DFT results

Calculations on a surface Hf atom (bonded to 6 O, and to N of the adsorbate; 1.1 Å below the adsorbate-free surface's top heavy atom) beside intact adsorbed pyridine on OH-terminated m-HfO2(001) (7.6 bridging OH nm⁻²) (areal coverage of 0.95 per square nanometer) with PBEsol ΔSCF on r²SCAN+rVV10 geometries (remark: its lab check passed, but had no case like this; less sure for a transition metal in a compound) yield a XPS chemical shift of Hf 4f7/2 from the substrate component of -0.07 eV.